First-principles data

crystal & space group & system & method & remark & result \\
\hline
bare Cu(111) vs. a-SiO$_2$ (4.1 OH/nm²) & - & initial uptake of bis(cyclopentadienyl)dimethylhafnium after the inhibitor trimethoxy(propyl)silane (100 Pa; a full layer wherever it stays), precursor partial pressure 10 Pa & transition-state theory on optB88-vdW//r2SCAN+rVV10 (no better than guessing on published processes) & r2SCAN+rVV10 missed its lab check on sticking probabilities; first steps on ideal surfaces, not a film's selectivity; one patch of a glass that a learned potential made; the limits are for a further step that takes 1 s or no time; the slab has a lower form; this approach missed its lab check on selectivity; uptake on Cu(111) may be too high & lower bound on the base-10 logarithm of the uptake rate on Cu(111) relative to SiO$_2$ at 150 °C -11.8; lower bound on the base-10 logarithm of the uptake rate on Cu(111) relative to SiO$_2$ at 250 °C 19.4; lower bound on the base-10 logarithm of the uptake rate on Cu(111) relative to SiO$_2$ at 350 °C 16.2; upper estimate of log10 of the uptake rate on Cu(111) relative to SiO$_2$ at 150 °C -6.1; upper estimate of log10 of the uptake rate on Cu(111) relative to SiO$_2$ at 250 °C 24.2; upper estimate of log10 of the uptake rate on Cu(111) relative to SiO$_2$ at 350 °C 20.3 \\
amorphous oxide with a metal composition of In:Ga:Zn = 4:2:3 & - & O atom (neighbours Zn at 1.89 Å (which has 4 O), Zn at 1.96 Å (4 O), In at 2.19 Å (6 O), In at 2.39 Å (6 O); 2.31 Å from the defect) with the most spin in its sphere at interstitial H (charge 0; as H on metal; nearest metals Zn at 1.8 Å, In at 2.0 Å, Zn at 3.1 Å, In at 3.1 Å and Zn at 3.1 Å) & r2SCAN & a learned potential made the glass; the structure isn't a minimum in HSE06; this form is never the stable one in HSE06 & A$_{iso}$(¹⁷O) -35.0 MHz; principal ¹⁷O hyperfine coupling constant of smallest magnitude 3.0 MHz; intermediate-magnitude principal component of the oxygen-17 hyperfine interaction 4.0 MHz; principal value of A(¹⁷O) with the largest magnitude -113 MHz \\
gas-phase reaction CoCp2 → Co + [CH]1[CH][CH][CH]([CH]2[CH][CH][CH][CH]2)[CH]1 & - & - & RPBE//PBE0-D3(BJ) & the same calculation in ωB97M-V missed its lab check on main-group barriers; the saddle lies below the separated products; a ground state's spin is unsure; a bond opens before this saddle, over an unknown barrier; the products need a change of spin & ΔH‡_298 (single step) 256.5 kJ/mol \\
isolated neutral Ar–Zr diatomic system & - & most stable electronic state found, E = 0 for the dissociated atoms & scalar-relativistic PBE0 & not checked against measurements & interatomic potential energy U(r) at r = 0.25 Å 7840.6 eV; interatomic potential energy U(r) at r = 0.3 Å 5151.2 eV; interatomic potential energy U(r) at r = 0.35 Å 3592.5 eV; interatomic potential energy U(r) at r = 0.4 Å 2543.8 eV; interatomic potential energy U(r) at r = 0.45 Å 1807.3 eV; interatomic potential energy U(r) at r = 0.5 Å 1322.2 eV \\
Ta & Im-3m, #229 & interstitial Cl & RPBE & not checked against measurements & site energy of Cl relative to its most favourable site, E$_f$ − E$_f$,min 0.10 eV \\
hydroxylated m-ZrO$_2$(-111) with 4.5 bridging OH/nm² & - & reaction HfCl4 → HfCl3* + Cl*, 1.33 nm² supercell & ωB97M-V//r2SCAN+rVV10 & r2SCAN+rVV10 missed its lab check on barriers; an unconfirmed saddle; the saddle may be that of another motion & transition-state energy relative to the separated reactants -2.31 eV \\
slab model of the monoclinic Hf$_{0.5}$Zr$_{0.5}$O$_2$ (111) surface (P21/c, free-standing, 5 cation layers) & - & alternating planes of hafnium and zirconium, lateral lattice allowed to relax, areas as originally cut, pristine surfaces & r2SCAN+rVV10 & not checked against measurements & effective coordination number in cation layer 1 from the surface, averaged over both faces 5.6; effective coordination number in cation layer 2 from the surface, averaged over both faces 6.7; effective coordination number in cation layer 3 from the surface, averaged over both faces 6.7 \\
N on O's site in amorphous Ga-Zn oxide (Ga:Zn = 5:1) & - & at an O site originally bonded to Ga at 1.81 Å, Ga at 1.87 Å, Ga at 1.96 Å & HSE06 (relaxed in HSE06) & a learned potential made the glass; not checked against measurements, and a related check on crystals missed; one site in one model & effective correlation energy U -0.02 eV \\
polar dissociation of an isolated RuBr(CO)$_3$ molecule to RuBr(CO)$_2$⁻ and CO⁺ by electron impact & - & - & ωB97M-V//ωB97X-D3(BJ) & not checked against measurements; unsure, as CCSD(T) disagrees & thermodynamic threshold energy at 0 K 12.87 eV \\
aqueous Si–O scission in a SiF$_3$-OSiH$_3$ cluster used to model SiO$_2$ (H2O as the attacking species, H$_2$PO$_4$⁻ as the assisting anion) & - & 3 added explicit waters, c(etchant) = 1 mol/L, along the associative path & r2SCAN-D4/SMD//B3LYP-D4 & this method missed its lab check & ΔG of the product complex vs. separated reactants (25 °C) -2.5 kJ/mol \\
gaseous [Al(OMe)3]2 & - & - & PBE0-D3(BJ) & - & dipole moment μ 0.01 D; HOMO energy level -7.52 eV; calculated HOMO–LUMO gap 7.19 eV; zero-point vibrational energy 673.3 kJ/mol; standard molar entropy S°_m(298 K) 659 J/(mol K); harmonic frequency of the mode with the highest IR intensity 1228 1/cm \\
T-phase (P4mm) BaTiO$_3$ (001) layer between two grounded Ag (001) contacts & - & 16 cation planes thick, ending in TiO2 below and BaO above, fcc Ag strained to fit the film, abrupt single-domain model, polarized toward the top interface, at the interface that the polarization points toward & r2SCAN+rVV10 & not checked against measurements & interplanar distance from the film's interfacial cation layer to the nearest electrode plane 3.26 Å; vertical buckling in the electrode's terminating layer at the interface 0.14 Å; σ$_{Bader}$ (electrode half next to the interface) -1.41 e/nm²; average net charge on the film's outermost oxygen atoms from Bader analysis -1.25 e; greatest out-of-plane protrusion of the film's O atoms past its interfacial cation layer -0.14 Å \\
GaN & P63mc & I3 (T2) stacking fault on (0001), repeated every 52 Å & r2SCAN & not checked against measurements & calculated BGN 0.063 eV; VBM shift relative to the perfect crystal 0.033 eV; E$_{CBM}$ − E$_{CBM}$(perfect crystal) -0.030 eV \\
bcc V & - & structure optimized with r2SCAN & PBEsol & - & resistivity–mean free path product, constant-λ approximation 3.45 ×10⁻¹⁶ Ω m² \\
Co & P6$_3$/mmc, #194 & H atoms dispersed at random in the lattice interstices, 6.2 per 100 host sites, ferromagnetic initial configuration & PBEsol & - & r.m.s. atomic displacement √⟨u²⟩ relative to the lattice sites 0.03 Å; largest principal strain against the perfect crystal at equal volume (in any cell, uncertain by up to 2 points) 0.2 %; average CN (interstitial–Co) 6 \\
interstitial hydrogen near the 4H-SiC(0001)/Al$_2$O$_3$ interface & - & 1.2 Å into the amorphous Al2O3 from interface 1, the Si face, (0001), of 4H-SiC against Al2O3, bonded to 1 O at charge +1, bonded to 2 Al at charge -1, Fermi level at the VBM of 4H-SiC, against H2 molecules & r2SCAN & one site in one model; includes a wider rearrangement of the stack; its depth differs with its charge; not checked against measurements & E^f (q = -1) 2.48 eV \\
amorphous In-Zn-O with In:Zn = 1:2 & - & O atom (bonded to 3 In and 1 Zn; 3.97 Å from the defect) at interstitial H (charge -1; as H on metal; nearest metals Zn at 1.6 Å, In at 2.3 Å, In at 2.5 Å, Zn at 2.8 Å and In at 3.1 Å) & LAK on r2SCAN geometries & such values missed their lab check; a learned potential made the glass; the structure isn't a minimum in HSE06; usually not the lowest form at this charge; includes a lasting rearrangement of the glass; the sign means little, as η is near 1 & C_Q (e²qQ/h) of ¹⁷O 1.69 MHz \\
the gas-phase ion-pair formation e⁻ + ZrClI → ZrI⁺ + Cl⁻ + e⁻ & - & - & ωB97M-V//ωB97X-D3(BJ) & not checked against measurements & thermodynamic threshold energy at 0 K 8.20 eV \\
Si-I & - & defect pair of B at a substitutional site and Al at a substitutional site, charge -1, spin 1/2, about C3v symmetry, nucleus: Si with 4 Si at 2.36 to 2.37 Å, 6.44 Å from the atom with the most spin, mean of 3 alike & DD-PBE0 on HSE06 geometries & probably depends on the cell's size & spin-up minus spin-down electron count in the atom's Voronoi cell 0.011 electrons \\
zinc blende AlN with La on 8.33% of the cation sites & - & stress-free, one quasi-random Al44La4N48 cell & r2SCAN+rVV10 & - & cell volume divided by the number of cation sites 22.21 Å^3 \\
Al$_3$Os$_2$ & I4/mmm, #139 & missing Al atom, Al site, Wyckoff 4e & PBEsol + defect scattering theory & not checked against measurements; spin-orbit coupling would change it & Δρ$_0$,avg/c in the dilute limit 50.6 μΩ cm per at.% \\
a-Ta$_2$O$_5$ slab with 4.7 surface OH per nm² & - & reaction MoCl5 → MoCl4* + Cl* at a full inhibitor layer of aniline (bound by aniline + OH* → C6H6N* + H2O; 3.9 per nm²), 1.27 nm² supercell & rev-vdW-DF2//r2SCAN+rVV10 & not checked against measurements; from a constrained structure, not a true saddle; its electronic state is in doubt; one patch of a glass that a learned potential made; the adsorbed precursor is ionized, so this holds only at about one per cell; the constraint may raise the top; the slab has a lower form & E$_a$ from the adsorbed state 2.38 eV \\
Ge-site-doped SiGe (F-43m) with 7.3×10²⁰ P atoms per cm³ (3.12% of that sublattice) & - & ordered alloy, neutral dopants in a periodic supercell, undoped r2SCAN lattice parameters, without SOC & HSE06 on r2SCAN geometries & not checked against measurements & height of the Fermi level above the conduction band bottom for rigid-band doping of the pure crystal to the same free-electron density 0.242 eV; DOS(E$_F$) of the pristine host under equivalent rigid-band electron doping 4.8e+21 per eV per cm³ \\
O vacancy near the interface in Hf$_{0.5}$Zr$_{0.5}$O$_2$/SiO$_2$/Si(001) & - & 0.9 Å into the amorphous Hf0.5Zr0.5O2 from interface 3, the second interface of SiO2 with Hf0.5Zr0.5O2, at a site bonded to 1 Si + 2 Zr & r2SCAN & one site in one model; shallow levels aren't counted & charge state of lowest formation energy over the whole Si band gap 0.00 e \\
(2×2)-O_hcp/Ru(0001) at θ_O = 0.25 & - & O atom (bonded to 3 Ru of the surface; one of 2 alike) of reacted RuO4 (split into O2Ru (on Ru) and 2 × O (on Ru)), surface coverage 0.99 nm⁻² & r2SCAN on r2SCAN+rVV10 geometries & other products may be lower & ground-state Bader charge of O -0.77 e; q$_{Bader}$(O) with the core hole (hole charge included) -0.61 e; Bader electrons gained by the adsorbate upon core-hole creation (overestimates the charge transfer) 0.88 \\
amorphous In-Ga-Zn oxide (In:Ga:Zn = 2:2:1) & - & In atom (bonded to 5 O at 2.08 to 2.18 Å), defect-free, quenched sample 4 & r2SCAN with semicore states & such values missed their lab check, which had only other elements; a learned potential made the glass & ¹¹⁵In NMR quadrupolar coupling parameter C_Q 250 MHz \\
Nb & Im-3m, #229 & Pt at a substitutional site & r2SCAN + defect scattering theory & - & Δρ$_0$/c in the dilute limit 2.45 μΩ cm per at.% \\
gas-phase reaction CH3CH2CH2N(CH3)CH3 → CH3CH2CH2 + N(CH3)2 & - & - & r2SCAN-D4//PBE0-D3(BJ) & not checked against measurements & reaction enthalpy at 298 K 285.2 kJ/mol \\
the gas-phase ion-pair formation e⁻ + MoCl3(PMe3) → MoCl3⁻ + PMe3⁺ + e⁻ & - & - & ωB97M-V//ωB97X-D3(BJ) & not checked against measurements; a ground state's spin is unsure & thermodynamic threshold energy at 0 K 6.72 eV \\
polar orthorhombic HfO$_2$ with Si substituting for 6.25% of the cations & - & single-domain (111) epitaxial film at +2% in-plane biaxial strain, single Hf$_{30}$Si$_2$O$_{64}$ SQS, 1 ∥ long axis, 3 ∥ polarization defined relative to the fluorite phase & LDA & not checked against measurements & elastic constant C$_{11}$ 254 GPa; elastic constant C$_{22}$ 371 GPa; elastic constant C$_{33}$ 372 GPa; elastic constant C$_{23}$ 128 GPa; elastic constant C$_{13}$ 67 GPa; elastic constant C$_{12}$ 99 GPa \\
interstitial O in amorphous In-Ga-Zn oxide (In:Ga:Zn = 2:1:1) & - & at a site where it rests at charge 0 as a peroxide ion, with O bonded to In at 2.12 Å, In at 2.22 Å, and O bonded to Zn at 2.01 Å, In at 2.16 Å & r2SCAN & a learned potential made the glass; not checked against measurements, and a related check on crystals missed; a single hole may be bound too weakly; one site in one model & acceptor level (0/1-) below E$_c$ -0.22 eV; double acceptor level (1-/2-) below E$_c$ 0.51 eV; acceptor level (0/1-) above E$_v$ 1.39 eV; double acceptor level (1-/2-) above E$_v$ 0.67 eV \\
the reaction SiClCH3* → SiCH3* + Cl* on Si-terminated ZrSi2(021) (axes c < a < b) & - & - & r2SCAN+rVV10//rev-vdW-DF2 & the same calculation in rev-vdW-DF2 missed its lab check & barrier height from the adsorbed reactant to the transition state 0.43 eV \\